DFT results

MgSc2C2 (P-6m2), +1% biaxial strain in the (0001) plane | DFT (PBE) | volume: 16.0 Å³ per atom
ZrTiSiGe (Pm) | revPBE | density of states within about 0.2 eV of the Fermi level: 0.280 states/eV per atom
ordered Ge₀.₇₅Si₀.₂₅ (P3m1, No. 156) | LAK (remark: doubtful: it includes the strain energy of another functional's geometry) | formation energy: 0.05 eV per atom
CuAu-ordered GaP₀.₅As₀.₅, (001) plane strained biaxially by -2% | GFN1-xTB (tight binding) | volume: 22.7 Å³ per atom
PbSiGe2 (P-4m2), P222 order | DFT (PBE) | energy relative to the P-4m2 order: -0.009 meV/atom
HfS₂O₆ (Pa-3, No. 205) | DFT (LDA) | mean electron effective mass: 1.09 electron masses
CeZr₃ (Pm-3m, No. 221) | DFT (PBE) | lattice constant a: 4.605 Å | density: 7.034 g/cm³ | mean distance to the nearest neighbour: 3.256 Å
ordered Al₀.₅InGa₀.₅O₃ (R3, No. 146), (0001) plane strained biaxially by -1.5% | DFT (PBEsol) | energy relative to the unstrained cell: 6.266 meV/atom | mean in-plane stress, positive in tension: -6.147 GPa
HfZr2MoO8 (P-4m2) | LDA (VWN) | largest spin moment on one atom: 1.392 μB
Mg3S2Se (I4/mmm) | PET-OMat-S (machine-learned potential) (remark: without LO-TO splitting) | highest zone-center phonon frequency: 270 cm⁻¹
trigonal Te (P3₁21, No. 152), (0001) plane strained biaxially by -2% | PBE+D3+SOC | lowest optical phonon at the zone centre (negative if imaginary): 68.50 cm⁻¹
Zr₂HfCN₂ (P3m1, No. 156) | SevenNet-l3i5 (machine-learned potential) | formation energy: -1.52 eV per atom
GeSnO₃ (Pm-3m, No. 221) | HSE06@PBE | calculated smallest direct gap: 3.705 eV
ordered MoS₁.₅Te₀.₅ (P-6m2, No. 187), (0001) plane strained biaxially by +2% | MACE-MPA-0+D3(BJ) (machine-learned potential) | volume: 19.6 Å³ per atom
Ag₂HBr (P4/nmm, No. 129) | PET-MAD-S 1.6 (machine-learned potential) (remark: doubtful: it relaxed to a cell whose proportions differ from the given one's by over 8%) | formation energy: -0.06 eV per atom
ordered PbSnTe₀.₅S₀.₅Se (P4/mmm, No. 123), (100) plane strained biaxially by -0.75% | DFT (LDA) | calculated band gap: 0.00 eV
ordered AlP₀.₅As₀.₅ (R3m, No. 160), -1.5% axial strain in the [0001] direction | HSE06@PBE | calculated band gap: 2.12 eV
AlBN₂ (R3m, No. 160), +1% (0001) biaxial strain, out-of-plane dimension fixed | DFT (PBE) | mean distance to the nearest neighbour: 1.658 Å | shortest distance from Al to its first shell of neighbours: 1.825 Å | longest distance from Al to its first shell of neighbours: 1.893 Å
InGaAlN₃ (Cm, No. 8), +2.4% axial strain in the [100] direction | PET-MAD-S 1.6 (machine-learned potential) | energy relative to the unstrained cell: 5.388 meV/atom | uniaxial stress, positive in tension: 5.909 GPa
TaVO₅ (I4mm, No. 107) | SCAN | calculated band gap: 0.42 eV
BiPd (P6₃/mmc, No. 194), +2.4% axial strain in the [1-100] direction | CHGNet 0.3.0 (machine-learned potential) | energy relative to the unstrained cell: 0.298 meV/atom | uniaxial stress, positive in tension: 0.182 GPa
KFeSe₂ (C2/c, No. 15), (001) plane strained biaxially by +1% | DFT (r2SCAN) | lattice constant a: 7.437 Å | lattice constant b: 11.90 Å | lattice constant c: 5.653 Å | density: 3.671 g/cm³ | mean distance to the nearest neighbour: 2.623 Å | shortest distance from Se to its first shell of neighbours: 2.359 Å
Zn2SSe (R3m), +2.4% uniaxial strain along [0001], other dimensions held | PBE0@PBE | calculated smallest direct gap: 3.130 eV
LaBiIn₂O₆ (R32, No. 155) | DFT (r2SCAN) | mean electron effective mass: 0.65 electron masses